Q: What does DFT (PBEsol) give for CuAlSSe (I212121) (+3% biaxial strain in the (010) plane, other dimensions held)?
A: The average in-plane stress (σ<sub>xx</sub> + σ<sub>yy</sub>)/2 (tensile > 0) is 4.613 GPa.

Task: estimate the r²SCAN+D3(BJ) result for Br<sub>2</sub>HfS<sub>2</sub> (C2/m) (biaxially strained by +3% in the (001) plane).
Answer: average in-plane stress (σ<sub>xx</sub> + σ<sub>yy</sub>)/2 (tensile > 0) 2.647 GPa

Q: What does r2SCAN meta-GGA give for O<sub>4</sub>TiW (I4<sub>1</sub>md) (under biaxial strain of +2.4% in the (001) plane, other dimensions fixed)?
A: The average in-plane stress (σ<sub>xx</sub> + σ<sub>yy</sub>)/2 (tensile > 0) is 12.46 GPa.

Q: What does r2SCAN meta-GGA give for GeHf<sub>2</sub>O<sub>8</sub>Si (I-4) (under biaxial strain of +1.5% in the (001) plane, other dimensions fixed)?
A: The average in-plane stress (σ<sub>xx</sub> + σ<sub>yy</sub>)/2 (tensile > 0) is 9.141 GPa.